Simulation summary

According to DFT (PBE), Si substituting for Bi in a sheet of BiSbS3 (1 in 4) (remark: doubtful) has a workfunction of 4.8 eV. At the DFT (PBE) level, a (001) film of Fe2NiO3 (about 13 Å thick, with Cu for the outermost Fe) shows a workfunction of 4.6 eV. At the r2SCAN meta-GGA level, a thin (11-20)-oriented layer of YGa₂ (about 13 Å thick, with lead in place of the outermost gallium) shows a workfunction of 4.0 eV. At the DFT (PBE) level, the (100) surface of VCrPt4 [C2/m] (16.8 Å film) (remark: not the ground state) shows a workfunction of 5.0 eV. When NbC (Fm-3m) is measured, the work function is 3.8 eV. At the DFT (PBE) level, the (110) surface of NbC [F-43m] (13.7 Å film) shows a workfunction of 3.9 eV. According to DFT (PBEsol), the (110) surface of gupeiite (Fe₃Si) (film thickness 7.9 Å) has a workfunction of 4.9 eV. At the MS2 level, a thin (111)-oriented layer of Au (slab thickness of about 7 Å) shows a workfunction of 5.2 eV. At the PBE+D3(BJ) level, the (101) surface of BaCu2As2 [I4/mmm] (3.9 Å film) shows a workfunction of 4.3 eV. According to DFT (PBE), a (111) film of Ru (about 11 Å thick, with Cu for the outermost Ru) has a workfunction of 4.7 eV. According to r2SCAN meta-GGA, the (010) TaNbAl₆ surface [No. 12] (film thickness 3.8 Å) has a workfunction of 4.3 eV. According to r2SCAN meta-GGA, the (001) Co₂GeSi surface [No. 4] (film thickness 9.0 Å) has a workfunction of 4.6 eV. At the r2SCAN meta-GGA level, the (100) ZrGa₃ surface [No. 139] (film thickness 7.8 Å) shows a workfunction of 4.3 eV. According to DFT (PBEsol), the (0001) surface of TaGe2 [P6222] (9.0 Å film) has a workfunction of 4.4 eV. At the DFT-LDA level, a thin (100)-oriented layer of NbMo₅ (t_film ≈ 8 Å, surface ∥ parent {111}_cubic, outermost Mo → Re) shows a workfunction of 4.7 eV. At the DFT (PBEsol) level, the (10-10) NiAs-type ScTe surface (film thickness 14.0 Å) shows a workfunction of 3.8 eV. At the SCAN level, the (010) Li₂Ga surface [No. 63] (film thickness 18.7 Å) shows a workfunction of 3.7 eV. According to PBE+D3(BJ), a 2D sheet of HfZrSe₂Te₂ [No. 6] (2-layer slab) (remark: doubtful) has a workfunction of 4.9 eV. According to r2SCAN+rVV10, a 2D sheet of FeNbSe₄ [No. 8] (1-layer) has a workfunction of 5.0 eV. According to DFT-LDA, the (100) surface of IrPtGe2 [Pmn21] (5.5 Å film) has a workfunction of 5.0 eV. According to DFT (PBE), the (100) WRuO₄ surface [No. 65] (film thickness 6.8 Å) has a workfunction of 5.6 eV. According to DFT (PBEsol), the (001) MnP-type NiGe surface (film thickness 8.8 Å) has a workfunction of 4.6 eV. According to DFT (PBE), the (100) CuAl₆ surface [No. 12] (film thickness 16.8 Å) has a workfunction of 4.2 eV. At the r2SCAN meta-GGA level, the (11-20) AgAuCuSn surface [No. 156] (film thickness 6.3 Å) shows a workfunction of 4.4 eV. At the DFT (PBEsol) level, a Ge-on-Ga substitution (Ge_Ga) in a sheet of GaTe (on 1 of 18 sublattice sites) shows a workfunction of 4.1 eV. In experiments on Rh (Fm-3m), the work function is 4.98 eV (thermionic emission). At the DFT (PBEsol) level, the (0001) hcp Rh surface (film thickness 6.5 Å) shows a workfunction of 5.4 eV. According to DFT (PBE), the (110) MgLuLi₂ surface [No. 225] (film thickness 10.0 Å) has a workfunction of 3.2 eV. At the rev-vdW-DF2 level, a sheet of NbZrS2Te2 [P2/m] (2 layers) shows a workfunction of 5.0 eV. According to DFT (PBE), the (10-10) NiPt surface [No. 166] (film thickness 5.5 Å) has a workfunction of 5.1 eV. According to DFT (PBEsol), the (010) VCo₂NiSi₂ surface [No. 11] (film thickness 5.3 Å) has a workfunction of 4.9 eV. At the DFT (PBEsol) level, the (001) surface of rock-salt YAs [Fm-3m] (11.7 Å film) shows a workfunction of 4.2 eV. At the revPBE level, the (110) surface of CrFeCoSi [F-43m] (4.0 Å film) shows a workfunction of 4.4 eV. According to PW91, the (110) surface of IrInBi [F-43m] (11.4 Å film) has a workfunction of 4.4 eV.